[r²SCAN] Si [Fd-3m, no. 227], 90° Shockley partial dislocation with an Pd interstitial, Burgers vector 1/6⟨112⟩, line along ⟨110⟩, glide plane (111), core structure: glide set, with the double-period reconstruction, one defect per 15.4 Å of line: shortest interatomic distance from Pd in the bulk crystal (charge state 0) = 2.46 Å, q_Löwdin(Pd), bulk, defect charge 0 = 0.43 e, ΔV_rel (bulk, q = 0) = 7.8 Å^3